{"formula": "B2 RuAl", "sg": "Pm-3m", "case": "Sb substituting for Al, 12.5% Sb", "xc": "DFT (LDA)", "remark": "doubtful", "electronic DOS in a window of about ±0.4 eV centered on the Fermi energy [states/eV per atom]": 0.611}